crystal & symmetry & case & method & remark & result \\
\hline
Al₃GaP₄ & P4̄3m, no. 215 & Ta interstitial, an ordered alloy & r²SCAN with HSE06 band edges & a lower state may be missing & zero phonon line (electron capture at charge +2) 1.25 eV; relaxation energy (electron capture at charge +2) 0.16 eV; mean phonon energy (electron capture at charge +2) 34 meV; lower bound on the Huang Rhys factor (electron capture at charge +2) 4.8; classical barrier to nonradiative capture (electron capture at charge +2) 1.80 eV; emission width at 300 K (electron capture at charge +2) 0.23 eV \\
InAl3P4 & P-43m & C on In's site, an ordered alloy & DD-RSH-CAM & a charge may not be stable; this method missed its lab check on levels & zero phonon line (hole capture at charge 0) 1.79 eV; relaxation energy (hole capture at charge 0) 0.87 eV; mean phonon energy (hole capture at charge 0) 24 meV; lower bound on the Huang Rhys factor (hole capture at charge 0) 36.8; classical barrier to nonradiative capture (hole capture at charge 0) 0.25 eV; emission peak if radiative (hole capture at charge 0) 0.92 eV \\